| Crystal | System | Functional | Remark | Result |
|---|---|---|---|---|
| bare Si0.5Ge0.5(100) in the p(2×2) buckled-dimer reconstruction | surface Ge atom (bonded to 2 Si and Ge, and to Si of the adsorbate; 0.4 Å below the adsorbate-free surface's top heavy atom) beside reacted Si2H6 (split into SiH3 (on Si) and SiH3 (on Ge)), coverage 0.82 × 10¹⁴ cm⁻² | r2SCAN ΔSCF on r2SCAN+rVV10 geometries | its lab check passed, but had no case like this; one random arrangement of the alloy; a 3p hole stands in for the 3d one; other products may be lower | Ge 3d5/2 core ionization energy (relative to the vacuum level of the surface with no adsorbate, calibrated using one experimental peak) 34.03 eV; binding energy offset of the germanium 3d5/2 photoemission peak from the substrate's own peak 0.11 eV; Ge 3d5/2 XPS shift due to initial-state effects, measured from the substrate's own peak 0.03 eV; Ge 3d5/2 final-state shift vs. the substrate line 0.08 eV |
| pristine p(2×2)-reconstructed Ge(100) with buckled dimers | surface Ge atom (bonded to 3 Ge, and to Cl of the adsorbate; 0.5 Å below the adsorbate-free surface's top heavy atom) beside reacted PCl3 (split into Cl2P (on Ge) and Cl (on Ge)), coverage 0.78 × 10¹⁴ cm⁻² | HSE06 ΔSCF on r2SCAN+rVV10 geometries | its lab check passed, but had no case like this; a 3p hole stands in for the 3d one; other products may be lower | Ge 3d5/2 core ionization energy (relative to the vacuum level of the surface with no adsorbate, calibrated using one experimental peak) 34.33 eV; binding energy offset of the germanium 3d5/2 photoemission peak from the substrate's own peak 0.51 eV |